Within HSE06, Au on Si's site with added H near the interface of SiO2 on Si0.75Ge0.25(001) strained to Si (3.6 Å into the Si0.75Ge0.25 from interface 1) (remark: one site in one model; not checked against measurements) is found to have a ΔE(passivation) with H2 molecules as the source or sink of atoms, for εF at midgap in Si0.75Ge0.25 (negative values exothermic) of 0.41 eV.